Compound	System	Functional	Result
an isolated pair of neutral La and Lu atoms	lowest electronic state found	scalar-relativistic r2SCAN	energy of the next electron configuration found above the lowest at 2 Å separation 0.12 eV; energy of the next electron configuration found above the lowest at 2.2 Å separation 0.09 eV; energy of the next electron configuration found above the lowest at 2.4 Å separation 0.07 eV; energy of the next electron configuration found above the lowest at 2.6 Å separation 0.17 eV
isolated F⁰–Ga⁰ atom pair	energetically lowest electronic state obtained	scalar-relativistic r2SCAN	energy of the next electron configuration found above the lowest at 0.15 Å separation 0.98 eV; energy of the next electron configuration found above the lowest at 0.5 Å separation 0.37 eV; energy of the next electron configuration found above the lowest at 0.6 Å separation 0.16 eV; energy of the next electron configuration found above the lowest at 0.7 Å separation 0.94 eV; energy of the next electron configuration found above the lowest at 0.8 Å separation 0.34 eV
isolated Ge⁰–Hg⁰ atom pair	energetically lowest electronic state obtained	scalar-relativistic r2SCAN	energy of the next electron configuration found above the lowest at 0.35 Å separation 0.14 eV; energy of the next electron configuration found above the lowest at 0.4 Å separation 0.46 eV; energy of the next electron configuration found above the lowest at 1 Å separation 0.77 eV; energy of the next electron configuration found above the lowest at 1.1 Å separation 0.75 eV; energy of the next electron configuration found above the lowest at 1.6 Å separation 0.99 eV; energy of the next electron configuration found above the lowest at 2.4 Å separation 0.91 eV
isolated Mg⁰–Si⁰ atom pair	energetically lowest electronic state obtained	scalar-relativistic r2SCAN	energy of the next electron configuration found above the lowest at 0.9 Å separation 0.43 eV; energy of the next electron configuration found above the lowest at 1 Å separation 0.47 eV; energy of the next electron configuration found above the lowest at 1.1 Å separation 0.53 eV; energy of the next electron configuration found above the lowest at 1.2 Å separation 0.64 eV; energy of the next electron configuration found above the lowest at 1.3 Å separation 0.60 eV; energy of the next electron configuration found above the lowest at 1.4 Å separation 0.33 eV